DFT results

DD-r²SCAN + one-dimensional multiphonon theory with HSE06 coupling gives C on Al's site in α-Al2O3 [R-3c] (net spin 1 μB at charge -2 and 2 μB at charge -3) (remark: one charge is never the lowest (negative U); the spin is unsure; such values missed their lab check badly, and real capture can be far faster) a direct MPE electron capture cross section at 300 K (initial charge -2) of 1.6e-21 cm².